First-principles data

ωB97M-V/SMD//B3LYP-D4 predicts that the second intermediate in the aqueous oxidation of the Si-B bond of SiH2(OH)-BH3⁻ (a cluster model of boron-doped silicon) by H2SO5 (3 further explicit waters, etchant at 1 mol/L, its parts already together, multistep oxidation; at this point: adduct) has a Si-B Wiberg bond order (bond to the leaving group) of 0.33, an intrinsic atomic orbital charge on the central Si of 1.25 e and an intrinsic atomic orbital charge on the leaving B of -0.39 e. ωB97M-V/SMD//B3LYP-D4 predicts that the first transition state in the aqueous cleavage of the Si-B bond of SiH2(OH)-BH3⁻ (a cluster model of boron-doped silicon) by F⁻ with NH4⁺ (3 further explicit waters, etchant at 1 mol/L, its parts already together, direct path with no adduct; at this point: 2 H transfers) has a Si-B Wiberg bond order (bond to the leaving group) of 0.96, an intrinsic atomic orbital charge on the central Si of 0.99 e and an intrinsic atomic orbital charge on the leaving B of -0.59 e.